With DFT-PBE, we obtain for rock-salt LaAs (Fm-3m) (-3.6% biaxial strain in the (001) plane) a lowest optical phonon at the zone centre (negative if imaginary) of 84.78 cm⁻¹.

Calculations on SrAsFeCrO₆ (R3, no. 146) with PET-OMat-S (machine-learned potential) yield a lowest optical phonon at the zone centre (negative if imaginary) of -38.48 cm⁻¹.

Calculations on GaAl5N6 (Pm) with DFT-PBEsol yield a lowest optical phonon at the zone centre (negative if imaginary) of 152.6 cm⁻¹, a mean electronic relative permittivity of 4.810 and a long-wavelength refractive index (mean over directions) of 2.193.

With DFT-PBEsol, we obtain for AlInPAs (Pmm2, no. 25) (-1.5% biaxial strain parallel to (001)) a lowest optical phonon at the zone centre (negative if imaginary) of 73.66 cm⁻¹.